Computed values

ωB97M-V//PBE0-D3(BJ) run on gas-phase reaction HfCl4 + H2O → HfCl3(OH) + HCl (remark: not checked against measurements; the barrier from the reactants' complex may be much higher) finished: activation enthalpy at 298 K (one step, from separated reactants) = 12.3 kJ/mol, Gibbs energy of activation at 298 K and 1 bar (one step, from separated reactants) = 51 kJ/mol, Gibbs energy of activation at 500 K and 1 bar (one step, from separated reactants) = 78 kJ/mol, Gibbs energy of activation at 700 K and 1 bar (one step, from separated reactants) = 105 kJ/mol
r2SCAN-D4//PBE0-D3(BJ) run on the gas-phase reaction ZnMe(NiPr2) → ZnHMe + iPrN=CMe2 (remark: not checked against measurements) finished: activation enthalpy at 298 K (one step) = 149.0 kJ/mol
CCSD(T)//PBE0-D3(BJ) run on gas-phase reaction Sn(nPr)Cl3 → SnHCl3 + propene (remark: not checked against measurements) finished: activation enthalpy at 298 K (one step) = 293.7 kJ/mol
PBE0-D3(BJ) run on the gas-phase reaction AsH2(iBu) → AsH + isobutane (remark: not checked against measurements; the products need a change of spin) finished: activation enthalpy at 298 K (one step) = 194.8 kJ/mol, activation entropy at 298 K and 1 bar (one step) = -1 J/(mol K)
PBE0-D3(BJ) run on gas-phase reaction Ti(NiPr2)(OMe)3 → Ti(NHiPr)(OMe)3 + propene (remark: not checked against measurements) finished: activation enthalpy at 298 K (one step) = 274.3 kJ/mol, activation entropy at 298 K and 1 bar (one step) = -12 J/(mol K)
ωB97M-V//ωB97X-D3(BJ) run on the gas-phase ligand exchange WF6 + Al(C2H5)3 → W(C2H5)F5 + Al(C2H5)2F (remark: not checked against measurements) finished: activation enthalpy at 298 K (from separated reactants, singlet path) = 21.3 kJ/mol
PBE0-D3(BJ) run on gas-phase reaction Ga(NEtMe)3 + NH3 → Ga(NH2)(NEtMe)2 + HNEtMe (remark: not checked against measurements; the saddle lies below the separated products; the reactants first form a complex; the barrier from the reactants' complex may be much higher) finished: activation enthalpy at 298 K (one step, from separated reactants) = -17.1 kJ/mol, activation entropy at 298 K and 1 bar (one step, from separated reactants) = -163 J/(mol K)
ωB97M(2)//PBE0-D3(BJ) run on gas-phase reaction SiH2(NEt2)2 + HF → SiHF(NEt2)2 + H2 (remark: not checked against measurements; the barrier from the reactants' complex may be much higher) finished: activation enthalpy at 298 K (one step, from separated reactants) = 100.6 kJ/mol
PBE0-D3(BJ) run on the gas-phase reaction MoF6 + NH3 → MoF5(NH2) + HF (remark: not checked against measurements; the barrier from the reactants' complex may be much higher) finished: activation enthalpy at 298 K (one step, from separated reactants) = 66.0 kJ/mol, activation entropy at 298 K and 1 bar (one step, from separated reactants) = -144 J/(mol K)
ωB97M-V//PBE0-D3(BJ) run on the gas-phase reaction SiH2(NEt2)2 → SiH3(NEt2) + EtN=CHMe (remark: not checked against measurements) finished: activation enthalpy at 298 K (one step) = 296.5 kJ/mol, Gibbs energy of activation at 298 K and 1 bar (one step) = 300 kJ/mol, Gibbs energy of activation at 500 K and 1 bar (one step) = 301 kJ/mol, Gibbs energy of activation at 700 K and 1 bar (one step) = 302 kJ/mol
ωB97M-V//PBE0-D3(BJ) run on gas-phase reaction BiH2(NEtMe) → BiH + HNEtMe (remark: not checked against measurements; the products need a change of spin) finished: activation enthalpy at 298 K (one step) = 138.0 kJ/mol, Gibbs energy of activation at 298 K and 1 bar (one step) = 139 kJ/mol, Gibbs energy of activation at 500 K and 1 bar (one step) = 140 kJ/mol, Gibbs energy of activation at 700 K and 1 bar (one step) = 141 kJ/mol
r2SCAN-D4//ωB97X-D3(BJ) run on gas-phase ligand exchange Al(CH3CH(CH3)O)(CH3)2 + SiH2Cl2 → Al(CH3CH(CH3)O)(CH3)Cl + SiH2ClCH3 (remark: not checked against measurements) finished: activation enthalpy at 298 K (from separated reactants, singlet path) = 58.4 kJ/mol
PBE0-D3(BJ)//ωB97X-D3(BJ) run on homogeneous gas-phase protolytic reaction between MoF₅ and HCl producing MoClF₄ and HF (remark: the same calculation in ωB97M-V missed its lab check on activation energies) finished: activation enthalpy at 298 K (from separated reactants, doublet path) = -3.3 kJ/mol
r2SCAN-D4//ωB97X-D3(BJ) run on gas-phase reaction Ru(C2H5)Cp(CO) + cyclo[NHSiH2NHSiH2] → RuH(cyclo[NSiH2NHSiH2])(C2H5)Cp(CO), second reactant: a molecular model of a silazane ring of two Si; surface modeled: silicon nitride (remark: not checked against measurements; a structure keeps a stray imaginary mode) finished: activation enthalpy at 298 K (from separated reactants, singlet path) = 54.4 kJ/mol
PBE0-D3(BJ) run on gas-phase reaction Zr(NMe2)4 → ZrH(NMe2)3 + MeN=CH2 (remark: not checked against measurements; the saddle lies below the separated products) finished: activation enthalpy at 298 K (one step) = 176.5 kJ/mol, activation entropy at 298 K and 1 bar (one step) = -11 J/(mol K)
ωB97M(2)//PBE0-D3(BJ) run on gas-phase reaction Nb(OEt)5 + H2 → NbH(OEt)4 + EtOH (remark: not checked against measurements; the saddle lies below the separated products) finished: activation enthalpy at 298 K (one step, from separated reactants) = 110.4 kJ/mol
r2SCAN-D4//PBE0-D3(BJ) run on gas-phase reaction SnCl4 + H2O → SnCl3(OH) + HCl (remark: not checked against measurements; the saddle lies below the separated products; the barrier from the reactants' complex may be much higher) finished: activation enthalpy at 298 K (one step, from separated reactants) = 45.0 kJ/mol
ωB97M(2)//PBE0-D3(BJ) run on gas-phase reaction Ga(iPr)Cl2 → GaHCl2 + propene (remark: the same calculation in ωB97M-V missed its lab check) finished: activation enthalpy at 298 K (one step) = 196.6 kJ/mol
r2SCAN-D4//ωB97M-V run on gas-phase reaction SiH3Cl → SiH2 + HCl (remark: not checked against measurements; the saddle lies below the separated products) finished: activation enthalpy at 298 K (one step) = 289.6 kJ/mol
ωB97M-V//PBE0-D3(BJ) run on gas-phase reaction Hf(NEt2)4 → Hf(NHEt)(NEt2)3 + C2H4 (remark: not checked against measurements) finished: activation enthalpy at 298 K (one step) = 263.8 kJ/mol, Gibbs energy of activation at 298 K and 1 bar (one step) = 268 kJ/mol, Gibbs energy of activation at 500 K and 1 bar (one step) = 270 kJ/mol, Gibbs energy of activation at 700 K and 1 bar (one step) = 271 kJ/mol
ωB97M(2)//PBE0-D3(BJ) run on gas-phase reaction GeBr4 + H2S → GeBr3(SH) + HBr (remark: not checked against measurements; the barrier from the reactants' complex may be much higher) finished: activation enthalpy at 298 K (one step, from separated reactants) = 137.7 kJ/mol
ωB97M(2)//PBE0-D3(BJ) run on gas-phase reaction CrCp2 + HF → CrCpF + CpH (remark: not checked against measurements; a ground state's spin is unsure; the products need a change of spin; the barrier from the reactants' complex may be much higher) finished: activation enthalpy at 298 K (one step, from separated reactants) = 117.4 kJ/mol
PBE0-D3(BJ) run on the gas-phase reaction TaCl4(NMe2) → TaHCl4 + MeN=CH2 (remark: not checked against measurements; the saddle lies below the separated products) finished: activation enthalpy at 298 K (one step) = 185.4 kJ/mol, activation entropy at 298 K and 1 bar (one step) = -12 J/(mol K)
r2SCAN-D4//PBE0-D3(BJ) run on gas-phase reaction GeH3(OMe) → GeH2 + MeOH (remark: not checked against measurements) finished: activation enthalpy at 298 K (one step) = 214.1 kJ/mol
r2SCAN-D4//PBE0-D3(BJ) run on gas-phase reaction InMe2Et → InHMe2 + C2H4 (remark: not checked against measurements) finished: activation enthalpy at 298 K (one step) = 132.9 kJ/mol
r2SCAN-D4//ωB97X-D3(BJ) run on gas-phase abstraction Pt(MeCp)(CH3)3 + CH3 → Pt(cyclo[C(CH2)CHCHCHCH])(CH3)3 + CH4 (remark: the same calculation in ωB97M-V missed its lab check on activation energies) finished: activation enthalpy at 298 K (from separated reactants, doublet path) = 23.9 kJ/mol
ωB97M-V//PBE0-D3(BJ) run on the gas-phase reaction ZrCp2Cl2 + NH3 → ZrCpCl2(NH2) + CpH (remark: not checked against measurements; the barrier from the reactants' complex may be much higher) finished: activation enthalpy at 298 K (one step, from separated reactants) = 142.9 kJ/mol, Gibbs energy of activation at 298 K and 1 bar (one step, from separated reactants) = 186 kJ/mol, Gibbs energy of activation at 500 K and 1 bar (one step, from separated reactants) = 217 kJ/mol, Gibbs energy of activation at 700 K and 1 bar (one step, from separated reactants) = 246 kJ/mol
PBE0-D3(BJ)//ωB97X-D3(BJ) run on homogeneous gas-phase protolytic reaction between WF₆ and HI producing WF₅I and HF (remark: the same calculation in ωB97M-V missed its lab check on activation energies; part of the path wasn't followed, so the barrier may be higher) finished: activation enthalpy at 298 K (from separated reactants, singlet path) = 115.4 kJ/mol
r2SCAN-D4//PBE0-D3(BJ) run on gas-phase reaction BCl2(NiPr2) → BCl2(NHiPr) + propene (remark: not checked against measurements) finished: activation enthalpy at 298 K (one step) = 283.5 kJ/mol
PBE0-D3(BJ)//ωB97X-D3(BJ) run on gas-phase reaction RuO4 + Si(NH2)(OSiH3)3 → RuO3(NHSi(OSiH3)3)(OH), second reactant: a molecular model of an amino group on oxide; surface modeled: silicon oxynitride (remark: not checked against measurements; spin-contaminated; part of the path wasn't followed, so the barrier may be higher) finished: activation enthalpy at 298 K (from separated reactants, singlet path) = 115.8 kJ/mol
PBE0-D3(BJ)//ωB97X-D3(BJ) run on the gas-phase abstraction SiH3N(CH3)2 + NH2 → SiH2N(CH3)2 + NH3 (remark: the same calculation in ωB97M-V missed its lab check on activation energies) finished: activation enthalpy at 298 K (from separated reactants, doublet path) = -4.0 kJ/mol
PW6B95-D3(BJ)//ωB97X-D3(BJ) run on gas-phase reaction Hf(CH3O)3Cp + Si(OH)(CH3)(OSiH3)2 → Hf(OSi(CH3)(OSiH3)2)(CH3O)3 + CpH, second reactant: a molecular model of a silanol beside a methyl; surface modeled: a low-k organosilicate (remark: not checked against measurements; another of the model's groups binds in the highest saddle, which may lie too low) finished: activation enthalpy at 298 K (from separated reactants, singlet path) = 18.3 kJ/mol